At the DFT (r2SCAN) level, an O atom (bonded to 1 In and 2 Ga; 2.99 Å from the defect) at interstitial H (charge +1; as a hydroxyl; nearest metals Ga at 2.4 Å, Ga at 2.4 Å, Ga at 2.8 Å, Zn at 3.0 Å and Ga at 3.1 Å) in amorphous indium gallium zinc oxide with an atomic ratio of In:Ga:Zn = 1:4:1 (remark: not checked against measurements; a learned potential made the glass; without the cell's charged background, about 0.2 eV higher per unit of positive charge; with the core hole its sign may differ) shows an initial-state oxygen 1s core-electron binding energy minus its mean value in the film without defects of 0.52 eV and an initial-state contribution to the O 1s binding energy shift, referenced to the same atom with no defect present of 0.07 eV.
According to DFT (r2SCAN), an O atom (bonded to 2 In and 2 Ga; 4.00 Å from the defect) at interstitial H (charge -1; as a hydroxyl; nearest metals Zn at 2.6 Å, Zn at 2.7 Å, Ga at 2.7 Å, In at 2.8 Å and Ga at 2.9 Å) in amorphous indium gallium zinc oxide with an atomic ratio of In:Ga:Zn = 1:3:2 (remark: not checked against measurements; a learned potential made the glass; metals trap two of the electrons, and in HSE06 such forms are almost never as stable as charge +1; without the cell's charged background, about 0.2 eV higher per unit of positive charge; with the core hole its sign may differ) has an initial-state oxygen 1s core-electron binding energy minus its mean value in the film without defects of 0.56 eV and an initial-state contribution to the O 1s binding energy shift, referenced to the same atom with no defect present of -0.01 eV.
According to DFT (r2SCAN), an O atom (bonded to 1 Ga and 3 Zn; 3.39 Å from the defect) at interstitial H (charge -1; as a hydroxyl; nearest metals Zn at 2.5 Å, Zn at 2.5 Å, Zn at 3.3 Å, Zn at 3.4 Å and Zn at 3.6 Å) in non-crystalline Ga-Zn oxide of metal composition Ga:Zn = 1:5 (remark: not checked against measurements; a learned potential made the glass; it may ionize in a larger cell; metals trap two of the electrons, and in HSE06 such forms are almost never as stable as charge +1; without the cell's charged background, about 0.2 eV higher per unit of positive charge; with the core hole its sign may differ) has an initial-state oxygen 1s core-electron binding energy minus its mean value in the film without defects of -0.48 eV and an initial-state contribution to the O 1s binding energy shift, referenced to the same atom with no defect present of -0.03 eV.
At the DFT (r2SCAN) level, an O atom (bonded to 1 In and 2 Ga; to 2 In and 2 Ga without the defect; 2.20 Å from the defect) at interstitial H (charge -1; as a hydroxyl; nearest metals Zn at 2.4 Å, Zn at 2.6 Å, Ga at 2.7 Å, In at 2.7 Å and In at 3.0 Å) in amorphous indium gallium zinc oxide with an atomic ratio of In:Ga:Zn = 3:2:1 (remark: not checked against measurements; a learned potential made the glass; metals trap two of the electrons, and in HSE06 such forms are almost never as stable as charge +1; includes a lasting rearrangement of the glass; without the cell's charged background, about 0.2 eV higher per unit of positive charge; with the core hole its sign may differ) shows an initial-state oxygen 1s core-electron binding energy minus its mean value in the film without defects of -0.08 eV and an initial-state contribution to the O 1s binding energy shift, referenced to the same atom with no defect present of -0.32 eV.